{"formula": "GaN", "case": "pair made of manganese substituting for gallium and lithium substituting for gallium, charge 0, spin 1, about Cs symmetry, nucleus: Ga with 4 N at 1.93 to 2.01 Å, 3.2 Å from the atom with the most spin, mean of 2 alike", "xc": "HSE06 hybrid DFT", "remark": "the isotropic part lacks core polarization", "A_iso(⁶⁹Ga) [MHz]": 27.1, "dipolar hyperfine coupling T(⁶⁹Ga) (A∥ = A_iso + 2T) [MHz]": 1.96}
{"formula": "monoclinic Ga2O3", "case": "pair made of fluorine substituting for oxygen and calcium substituting for gallium, charge +1, spin 1/2, on the O site with 3 Ga at a mean 1.91 Å and the Ga site with 6 O at a mean 2.00 Å, about C1 symmetry, nucleus: Ga with 6 O at 1.94 to 2.08 Å, 4.4 Å from the atom with the most spin", "xc": "HSE06 hybrid DFT", "remark": "the isotropic part lacks core polarization", "A_iso(⁶⁹Ga) [MHz]": -9.77, "dipolar hyperfine coupling T(⁶⁹Ga) (A∥ = A_iso + 2T) [MHz]": 0.79}